DFT results

alpha-aluminum(III) oxide, bismuth dopant on an aluminum site, charge +1, spin 1/2, about C3 symmetry, nucleus: Al with 6 O at 1.80 to 1.98 Å, 2.96 Å from the atom with the most spin, mean of 3 alike; PBEsol on HSE06 geometries; e²qQ/h of ²⁷Al -3.54 MHz; ∫(ρ↑ − ρ↓) dV over the atom's Voronoi cell -0.001 electrons
SiH3SiH2 adsorbed on Si-terminated tetragonal MoSi2(112) precovered with 2.4 (CH3)3CN per nm², 1.65 nm² cell; r²SCAN+rVV10//rev-vdW-DF2 (remark: the same calculation in rev-vdW-DF2 missed its lab check on clean surfaces); formation energy w.r.t. SiH4(g) + H2(g) -0.46 eV
pristine (111) facet of Au, ordered monolayer of the carboxylic acid C13H10O2 (R-COOH → RCOO* + ½ H2, R = biphenyl-4-yl); optB88-vdW on rev-vdW-DF2 geometries (remark: this kind of calculation missed its lab check; without the herringbone reconstruction); energetically most favorable coverage on a per-molecule basis (out of 3.43, 3.92 and 4.58) 4.58 molecules/nm²
Li-doped wurtzite Zn0.67Mg0.33O with 4.17% cation substitution and compensating O vacancies on 2.08% of O sites, unstressed, one Zn30Mg16Li2O47 SQS, +P to −P along the lowest unconstrained path located, 48 f.u. switched; r2SCAN meta-GGA (remark: not checked against measurements; its saddle is one of uniform reversal); ferroelectric switching barrier 45.1 meV per formula unit